{"compound": "Pt", "space_group": "Fm-3m", "system": "interstitial iodine (I_i) diffusion, on the way I takes a site of Pt and pushes that atom out, under 1 bar each of HI and H2, as if the solution stayed dilute and no compound formed", "method": "r²SCAN + harmonic transition-state theory", "remark": "not checked against measurements; run without spin, though r2SCAN would give the crystal moments; the small cell strains the interstitial, raising its energy; the small cell strains the saddle, raising its energy; one saddle of the network is mostly a move of host atoms, with an assumed prefactor", "log10 of the permeability in atoms/(m s) (100 °C)": -91.1, "log10 of the permeability in atoms/(m s) (400 °C)": -42.5, "log10 of the permeability in atoms/(m s) (800 °C)": -20.0}